DFT (PBEsol) predicts that Sr₄AgAu₃Bi₄ intermetallic (space group Cm, No. 8) has an enthalpy of formation of -0.71 eV per atom.